DFT results

At the DFT-r2SCAN level, BGe2La2Ru2 [C2/m, no. 12] shows a mean Bader atomic volume of lanthanum of 22.3 Å3, a mean Bader atomic volume of ruthenium of 20.8 Å3, a mean Bader atomic volume of germanium of 21.4 Å3 and a mean Bader atomic volume of boron of 12.0 Å3.

According to r²SCAN+rVV10, C7H8ClCuN3O2 [P-1, no. 2] has an elastic stiffness constant C44 of 14.6 GPa, an elastic stiffness constant C55 of 5.7 GPa, an elastic stiffness constant C66 of 10.7 GPa, an elastic stiffness constant C14 of 2.8 GPa, an elastic stiffness constant C15 of -0.5 GPa and an elastic stiffness constant C16 of -0.6 GPa.

At the r²SCAN+rVV10 level, BiGe2Te4 [Cmcm, no. 63] shows a shortest Ge–Te bond length of 2.80 angstrom and a shortest Bi–Te bond length of 2.99 angstrom.

According to r²SCAN+rVV10, Rb4Y3USe8 [R-3m] has a mean Bader atomic volume of rubidium of 28.2 Å3, a mean Bader atomic volume of yttrium of 15.5 Å3, a mean Bader atomic volume of uranium of 22.6 Å3 and a mean Bader atomic volume of selenium of 38.5 Å3.

According to r²SCAN+rVV10, Br8Ce2Sn [C2/m, no. 12] has a per-atom electron population of the occupied Br(4p) states of 5.3 and a barycentre of the filled part of the Br 4p band referenced to the valence band edge E_v of -2.97 eV.

According to r²SCAN+rVV10, AuBr7Te [P-1, no. 2] has a V/N of 33.8 Å3/atom.

According to DFT-r2SCAN, CsNa2Ge17 [Fd-3m] has a Re ε_r at 633 nm wavelength of 13 and an imaginary dielectric function ε_2(633 nm) of 2.8.

At the r²SCAN+U level, Ba2InWO6 [I4/mmm] shows a mean local plus induced spin moment per W atom of 1 μ_B.

According to r²SCAN+U, Ba2CmMoO6 [P-1, no. 2] has a hole mass 2° off [101] of 1.4 m_0 and an effective mass of holes in the [011] direction of 1.6 m_0.

According to DFT-r2SCAN, Hf4MoPd [P4/mmm, no. 123] has a per-atom electron population of the occupied Hf(5d) states of 3.0, a Hf 5d-band center vs. E_F (occupied states) of -1.65 eV, a per-atom electron population of the occupied Mo(4d) states of 5.4, a Mo 4d-band center vs. E_F (occupied states) of -1.64 eV, a per-atom electron population of the occupied Pd(4d) states of 9.2 and a Pd 4d-band center vs. E_F (occupied states) of -4.00 eV.

According to DFT-r2SCAN, Ga3Mg2Rh4 [C2/m, no. 12] has a ρλ along the worst axis of 45.5 ×10⁻¹⁶ Ω m².

According to DFT-r2SCAN, AuCuLa [P-6m2, no. 187] has an E_form of -0.60 eV atom⁻¹.

According to r²SCAN+rVV10, ClS4U [P-1, no. 2] has a magnetization M of 0.00 μ_B/atom.

According to DFT-r2SCAN, Ge2MgNi [P4/nmm, no. 129] has an EFG V_zz (Mg) of 0.16 ×10²¹ V/m², an EFG asymmetry (Mg) of 0.00, a magnitude of C_Q(Mg) of 0.754 MHz, a highest nuclear quadrupole resonance frequency of magnesium of 0.226 MHz, an EFG V_zz (Ni) of -3.85 ×10²¹ V/m² and an EFG asymmetry (Ni) of 0.00.

At the DFT-r2SCAN level, beta-MnO2 [P42/mnm, no. 136] shows a mean local plus induced spin moment per Mn atom of 2.87 μ_B.

According to DFT-r2SCAN, Dion–Jacobson layered perovskite Ca2Nb3O10Rb has a mean Bader atomic volume of rubidium of 28.1 Å3, a mean Bader atomic volume of calcium of 12.4 Å3, a mean Bader atomic volume of niobium of 9.0 Å3 and a mean Bader atomic volume of oxygen of 15.0 Å3.